At the harmonic transition-state theory on RPBE//rev-vdW-DF2 level, scission of surface-bound Rh(CH2CHCH2)(CO)2 into surface-bound Rh(CO)2 and CH2CHCH2 on Rh(100) (remark: it probably has a faster way to split) shows a log10(k_1/s⁻¹), forward step, T = 200 °C of 12.6, a log10(k_1/s⁻¹), forward step, T = 300 °C of 12.8, a log10(k_1/s⁻¹), forward step, T = 400 °C of 13.0, a lg(k_rev/s⁻¹) at 300 °C, site-normalised, unit coverages of 7.8 and a log10 of the reaction probability per gas-surface collision at 300 °C of 0.0.
According to harmonic transition-state theory on optB88-vdW//rev-vdW-DF2, F transfer from adsorbed SiF3N(CH3)2 to the Si/Ti-terminated C54-TiSi2(131) surface (unit cell with a < b < c) to give SiF2N(CH3)2* and F* (remark: the same calculation in rev-vdW-DF2 missed its lab check on barriers; DFT didn't follow the whole path) has a log10(k_1/s⁻¹), forward step, T = 200 °C of 9.7, a log10(k_1/s⁻¹), forward step, T = 300 °C of 10.2, a log10(k_1/s⁻¹), forward step, T = 400 °C of 10.5, a lg(k_rev/s⁻¹) at 300 °C, site-normalised, unit coverages of -2.4 and a log10 of the reaction probability per gas-surface collision at 300 °C of 0.0.
At the harmonic transition-state theory on rev-vdW-DF2 level, the reaction Si3H8* → SiH3SiHSiH3* + H* on Ni-terminated δ-Ni2Si(100) (axes b < a < c) precovered with 5.7 Cl per nm² (1.05 nm² of surface per periodic cell) (remark: this method missed its lab check on clean surfaces' barriers; an adsorbed state may be short-lived; it may split as it lands) shows a log10(k_1/s⁻¹), forward step, T = 200 °C of 10.2, a log10(k_1/s⁻¹), forward step, T = 300 °C of 10.6 and a log10(k_1/s⁻¹), forward step, T = 400 °C of 10.9.
At the harmonic transition-state theory on RPBE//rev-vdW-DF2 level, the reaction Al(N(CH3)2)2(Cp)* → Al(N(CH3)2)(Cp)* + N(CH3)2* on Al/Rh-terminated RhAl(110) (remark: an adsorbate's ring lies on the surface, and has nearly left its metal) shows a log10(k_1/s⁻¹), forward step, T = 200 °C of 12.0, a log10(k_1/s⁻¹), forward step, T = 300 °C of 12.5 and a log10(k_1/s⁻¹), forward step, T = 400 °C of 12.9.
At the harmonic transition-state theory on optB88-vdW//rev-vdW-DF2 level, the reaction Ta((CH3)3CN)(N(CH3)2)(NH3)* → Ta((CH3)3CN)(N(CH3)2)(NH2)* + H* on N-terminated ε-TaN(10-11) (remark: the same calculation in rev-vdW-DF2 missed its lab check on barriers) shows a log10(k_1/s⁻¹), forward step, T = 200 °C of 7.9, a log10(k_1/s⁻¹), forward step, T = 300 °C of 8.7, a log10(k_1/s⁻¹), forward step, T = 400 °C of 9.3 and a lg(k_rev/s⁻¹) at 300 °C, site-normalised, unit coverages of -4.9.
According to harmonic transition-state theory on rev-vdW-DF2, Al(CH2CHCH2)Cl2(ads) → AlCl2(ads) + CH2CHCH2(ads) on Ni2Al3(10-11) with Al termination (remark: this method missed its lab check on barriers) has a log10(k_1/s⁻¹), forward step, T = 200 °C of 8.1, a log10(k_1/s⁻¹), forward step, T = 300 °C of 9.0, a log10(k_1/s⁻¹), forward step, T = 400 °C of 9.6, a lg(k_rev/s⁻¹) at 300 °C, site-normalised, unit coverages of 6.3 and a log10 of the reaction probability per gas-surface collision at 300 °C of 0.0.
At the harmonic transition-state theory on RPBE//rev-vdW-DF2 level, CH3C* → CH2C* + H* on Hf/N-terminated HfN(100) shows a log10(k_1/s⁻¹), forward step, T = 200 °C of 5.5, a log10(k_1/s⁻¹), forward step, T = 300 °C of 6.7, a log10(k_1/s⁻¹), forward step, T = 400 °C of 7.6 and a lg(k_rev/s⁻¹) at 300 °C, site-normalised, unit coverages of 3.0.
At the harmonic transition-state theory on RPBE//rev-vdW-DF2 level, the loss of one H atom from adsorbed CH2CCHCCH to the Ir(100) surface, leaving CHCCHCCH* and H* shows a log10(k_1/s⁻¹), forward step, T = 200 °C of 6.9, a log10(k_1/s⁻¹), forward step, T = 300 °C of 8.0, a log10(k_1/s⁻¹), forward step, T = 400 °C of 8.8, a lg(k_rev/s⁻¹) at 300 °C, site-normalised, unit coverages of 7.1 and a log10 of the reaction probability per gas-surface collision at 300 °C of 0.0.
According to harmonic transition-state theory on optB88-vdW//rev-vdW-DF2, the dissociation of adsorbed Si2H6 into adsorbed SiH3SiH2 and H on CO-precovered Ni/Si-terminated NiSi(111) (8.6 CO/nm²) (1.16 nm² of surface per periodic cell) (remark: the same calculation in rev-vdW-DF2 missed its lab check on clean surfaces' barriers; the surface itself rearranges; the layer rearranges into a higher form than its reference, and a lower one may exist) has a log10(k_1/s⁻¹), forward step, T = 200 °C of -1.6, a log10(k_1/s⁻¹), forward step, T = 300 °C of 0.7, a log10(k_1/s⁻¹), forward step, T = 400 °C of 2.4, a lg(k_rev/s⁻¹) at 300 °C, site-normalised, unit coverages of 3.6 and a base-10 logarithm of the reaction probability per incident gas molecule at 300 °C, if not blocked by the layer of -10.9.
According to harmonic transition-state theory on optB88-vdW//rev-vdW-DF2, the reaction CH3CH* → CH2CH* + H* on Si-terminated HfSi(210) (axes b < c < a) (remark: the same calculation in rev-vdW-DF2 missed its lab check on barriers) has a log10(k_1/s⁻¹), forward step, T = 200 °C of 5.6, a log10(k_1/s⁻¹), forward step, T = 300 °C of 6.9, a log10(k_1/s⁻¹), forward step, T = 400 °C of 7.8 and a lg(k_rev/s⁻¹) at 300 °C, site-normalised, unit coverages of 9.2.
According to harmonic transition-state theory on rev-vdW-DF2, the reaction Ru(hfac)* + O* → Ru* + CF3C(O)2CHC(CF3)O* on Ru(0001) (hfac: hexafluoroacetylacetonate) (remark: this method missed its lab check on barriers; the saddle is only one stage's, and another may be higher; the barrier may be far too high, as the path may not begin at the reactant's lowest pose; DFT didn't follow the whole path) has a base-10 logarithm of the per-site forward rate constant in s⁻¹ at 200 °C and unit coverages of -5.0, a base-10 logarithm of the per-site forward rate constant in s⁻¹ at 300 °C and unit coverages of -1.9, a base-10 logarithm of the per-site forward rate constant in s⁻¹ at 400 °C and unit coverages of 0.2 and a lg(k_rev/s⁻¹) at 300 °C, site-normalised, unit coverages of 7.4.
According to harmonic transition-state theory on r2SCAN+rVV10//rev-vdW-DF2, the reaction Mo(C6H6)2* → Mo(cyclo[CCHCHCHCHCH])(C6H6)* + H* on Si-terminated tetragonal MoSi2(112) precovered with 4.8 I per nm² (1.65 nm² of surface per periodic cell) (remark: the same calculation in rev-vdW-DF2 missed its lab check on clean surfaces' barriers; includes a transfer of charge that depends on the cell, and is probably overstated; the surface itself rearranges; the layer rearranges into a higher form than its reference, and a lower one may exist; only an estimate, as no saddle converged; may be too fast, as any rise to the separated fragments isn't counted) has a log10(k_1/s⁻¹), forward step, T = 200 °C of -0.1, a log10(k_1/s⁻¹), forward step, T = 300 °C of 2.0 and a log10(k_1/s⁻¹), forward step, T = 400 °C of 3.4.